First-principles data

| Formula | Symmetry | Case | Method | Remark | Result | experiment |
|---|---|---|---|---|---|---|
| A-type yttrium oxide(0001) | P-3m1, No. 164 | 5.8 Å film | DFT (LDA) | doubtful: it includes the strain energy of another functional's geometry | surface energy 1.12 J/m2 | Y2O3 (cubic, Ia-3): mean surface energy 1.66 J/m² (surface enthalpy) |
| β-lead(II) oxide | - | sheet, 1 layer | PBE+D3(BJ) | - | energy of formation -1.05 eV/atom | - |